Sn6SiC in #156 by PET-MAD-S 1.6 (machine-learned potential) -> bulk modulus 50 GPa
ZnCN2 in #194 by GGA-PBEsol (remark: without LO-TO splitting) -> top optical phonon 2224 cm-1